DFT results

compound; symmetry; case; method; remark; CBM effective mass [m₀]; measured
Al2TaNbN4O2; P1; under biaxial strain of +1% in the (001) plane; DFT (PBE); -; 2.72; -
α-Si3N4; -; -; DFT (PBE); -; 0.71; Si3N4 (amorphous): electron mass = 0.5 m_e (film, approximate value)
lanthanum scandium tantalum selenide (LaScTa2Se8); Cm; -; DFT (PBE); doubtful; 0.59; -
open-framework Si (Si24); -; uniaxial [010] strain of -3.6%, laterally clamped; SCC-DFTB (tight binding); -; 0.42; unstrained Si (phase not stated): electron mass = 0.19 m_e (smallest effective mass)
indium gallium oxide (InGaO3); R32; -; DFT (PBE); -; 0.16; -
BaCaTi2O6; P4/mmm; at 8 GPa; r2SCAN meta-GGA; -; 0.60; -
Ga2NBr; P-6m2; -; rVV10; -; 0.81; -
Ge2SSe; P21/m; under biaxial strain of +2.4% in the (001) plane; PW91; -; 0.28; -
TiSiO4; Cmmm; -; r²SCAN+rVV10; -; 0.90; -
Ge3Si7; Cm; ε_[100] = +2.4%, uniaxial; DFT (PBE); -; 0.27; -
cadmium mercury zinc sulfide (CdHgZn3S5); R3m; under biaxial strain of -1.5% in the (11-20) plane; DFT-LDA; -; 0.11; -
MgTiO3; P4mm; at 15 GPa; SCAN; doubtful; 0.80; -
CaPbSn2O6; P4/mmm; -; DFT (PBEsol); -; 0.24; -
lead hafnium titanium oxide (Pb2HfTiO6); P4mm; -; mBJ; doubtful; 1.03; -
Cr2GeO4F2; Pnma; -; DFT (PBEsol); not the ground state; 1.36; -
lithium magnesium gallium oxide (LiMg6GaO8); P4/mmm; ε_[110] = +2%, uniaxial; vdW-DF-cx; -; 0.42; -
Ge3Si3N8; Pm; (010) biaxial strain, ε∥ = +1.6%, ε⊥ = 0; r2SCAN meta-GGA; -; 0.35; -
potassium selenide (K2Se3); Cmc21; under biaxial strain of -3% in the (010) plane; DFT (PBE); -; 0.54; -
CuAu-ordered GaAlAs2; P-4m2; -; LAK; -; 0.17; -
Y2O2Te; I4/mmm; under biaxial strain of +2% in the (001) plane; revPBE; -; 1.68; -
cesium lithium gallium chloride (Cs2LiGaCl6); Fm-3m; -; LDA (VWN); -; 0.47; -
cesium gallium fluoride (CsGaF4); I-4m2; -; DFT-LDA; -; 0.55; -
tin zirconium titanium oxide (Sn2ZrTiO6); P4mm; -; DFT (PBE); -; 0.35; -
GeO2; P63/mmc; -; DFT (PBEsol); -; 0.30; -